Calculated properties

one-shot HSE06 on r2SCAN+rVV10 orbitals and geometries gives a freestanding (111)-oriented HfO₂ thin film 5 cation layers thick, cut from the ferroelectric orthorhombic Pca2_1 phase (polarization along c, HCl adsorbed on both sides, 3 per side per 45 Å² surface cell) (remark: not checked against measurements; sensitive to the arrangement of H) an ionization energy shift with respect to the bare film (referenced to the bulk band edge, average of both faces) of 0.96 eV.

one-shot HSE06 on r2SCAN+rVV10 orbitals and geometries gives a freestanding (100)-oriented ZrO₂ thin film 6 cation layers thick, cut from the ferroelectric orthorhombic Pca2_1 phase (polarization along c, HF adsorbed on both sides, 2 per side per 26 Å² surface cell) (remark: not checked against measurements; sensitive to the arrangement of H) an ionization energy shift with respect to the bare film (referenced to the bulk band edge, average of both faces) of -0.17 eV.

one-shot HSE06 on r2SCAN+rVV10 orbitals and geometries gives a nonpolar o-phase (Pbcn) Hf₀.₅Zr₀.₅O₂ (111) film with 5 layers of metal ions and vacuum on both sides (4.9 x 5.7 x 5.2 Å reference cell for hkl, interleaved Hf and Zr planes, top and bottom surfaces each with 2 H₂O adsorbed per 48 Å² cell) (remark: not checked against measurements; sensitive to the arrangement of H) an ionization energy shift with respect to the bare film (referenced to the bulk band edge, average of both faces) of 0.00 eV.

one-shot HSE06 on r2SCAN+rVV10 orbitals and geometries predicts that I41/amd TiO₂ (anatase) as a freestanding (001) slab 6 cation layers thick (2×2 supercell, 3 × (NH substituted for O) per 57 Å² cell on each surface) (remark: not checked against measurements; sensitive to the arrangement of H) has an ionization energy shift with respect to the bare film (referenced to the bulk band edge, average of both faces) of -0.42 eV.